With DFT (r2SCAN), we obtain for SnAlLa (I4_1md) a computed VBM–CBM gap of 0.00 eV.
With hybrid DFT (HSE06), we obtain for MoLaBa2O6 (C2/m) a computed VBM–CBM gap of 1.40 eV.
With hybrid DFT (HSE06), we obtain for GdAt2Br (C2/m) a computed VBM–CBM gap of 3.09 eV.
Calculations on InLiCs2Sb2 (Ibam) with hybrid DFT (HSE06) yield a computed VBM–CBM gap of 1.03 eV.
Calculations on BiGa4As3 (P-43m) with GW (G0W0 from HSE06) yield a computed VBM–CBM gap of 0.40 eV.
Calculations on PtK6F12 (R-3) with DFT (r2SCAN) yield a computed VBM–CBM gap of 0.00 eV.
With hybrid DFT (HSE06), we obtain for NpCdRa2O6 (Fm-3m) a computed VBM–CBM gap of 3.68 eV.
Calculations on POF (Pna2_1) with hybrid DFT (HSE06) yield a computed VBM–CBM gap of 4.77 eV.
Calculations on Ga2Nb3C (P4_132) with DFT (r2SCAN) yield a computed VBM–CBM gap of 0.00 eV.
With r²SCAN+U, we obtain for double perovskite TaCrSr2O6 a computed VBM–CBM gap of 2.59 eV.
Calculations on Au4Mg4Ba (P4_2/nmc) with DFT (r2SCAN) yield a computed VBM–CBM gap of 0.00 eV.
Calculations on RePa3Cs2O12 (R-3m) with hybrid DFT (HSE06) yield a computed VBM–CBM gap of 3.31 eV.
With r²SCAN+rVV10, we obtain for BaAgCmTe3 (Cmcm) a computed VBM–CBM gap of 1.16 eV.
With hybrid DFT (HSE06), we obtain for UCsSeS (R3m) a computed VBM–CBM gap of 0.56 eV.
With hybrid DFT (HSE06), we obtain for HfCuF6 (Fm-3m) a computed VBM–CBM gap of 4.31 eV.
With r²SCAN+rVV10, we obtain for C10H7BF2 (P2_1/c) a computed VBM–CBM gap of 2.67 eV.